First-principles data

- delafossite CuInO2 in R-3m, Al substituting for In, 1 in 7: HSE06 hybrid DFT (remark: doubtful: it includes the strain energy of another functional's geometry) substitutional energy -3.30 eV
- ordered Mg2.5Zn0.5Ga in No. 194, Li atom occupying a Zn lattice site (LiZn), 1 of 6 replaced: WC (remark: doubtful: it includes the strain energy of another functional's geometry) substitutional energy -0.05 eV
- Cr2Ir in Fd-3m, Cu substituting for Cr, 1 in 16: HSE06 hybrid DFT (remark: doubtful: it includes the strain energy of another functional's geometry) substitutional energy 0.64 eV
- ZrNiSi2 in No. 63, Co atom occupying a Ni lattice site (CoNi), 1 of 8 replaced: BLYP (remark: doubtful: it includes the strain energy of another functional's geometry) substitutional energy -0.06 eV